First-principles data

formula	system	theory	remark	result
methylated amorphous SiO2 with 2.8 Si-CH3/nm² and 1.4 OH/nm² (model of SiOCH)	reaction O-H* + Ta(NtBu)(NMe2)3 → O-Ta(NHtBu)(NMe2)3* (Ta(NtBu)(NMe2)3 = (tert-butylimido)tris(dimethylamido)tantalum), surface cell area 1.45 nm², p = 10 Pa	transition-state theory on optB88-vdW//r2SCAN+rVV10	r2SCAN+rVV10 missed its lab check on sticking probabilities; one patch of a glass that a learned potential made; the product can fall back, so it assumes a further step that takes 1 s; the slab may have a lower form; with estimated vibrations	log10(r_net / s⁻¹) per site at 150 °C, competing reactions neglected 4.1; log10(r_net / s⁻¹) per site at 250 °C, competing reactions neglected 2.2; log10(r_net / s⁻¹) per site at 350 °C, competing reactions neglected -1.1; log10(r_net / s⁻¹) per site at 450 °C, competing reactions neglected -3.4
amorphous Al2O3 with 7.2 OH per nm²	reaction [C6H4N3]* + MoCl5 → Cl* + [C6H4N3]MoCl4 at a full inhibitor layer of benzotriazole (bound by benzotriazole + OH* → C6H4N3* + H2O; 3.6 per nm²), 1.11 nm² cell, gas at 10 Pa	transition-state theory on optB88-vdW//r2SCAN+rVV10	not checked against measurements; from a constrained structure, not a true saddle; one patch of a glass that a learned potential made; the slab has a lower form; with estimated vibrations	log10(r_net / s⁻¹) per site at 250 °C, competing reactions neglected -17.2; log10(r_net / s⁻¹) per site at 400 °C, competing reactions neglected -13.9; log10(r_net / s⁻¹) per site at 550 °C, competing reactions neglected -11.8